Computed values

DFT (LDA) gives 2H-copper aluminum oxide (+2% biaxial (11$\bar{2}$0) strain at constant perpendicular cell length) a theoretical bandgap energy of 1.7 eV.

r2SCAN-L predicts that TiV [Cmmm] (keeping the TiNb lattice) has a density of states within about 0.2 eV of the Fermi energy of 1.282 states/eV per atom, an average v$_F$ of 2.578 10⁵ m/s, a spin polarization near the Fermi level of -42.78 % and a largest single-site spin moment (m$_{max}$) of 1.905 Bohr magnetons.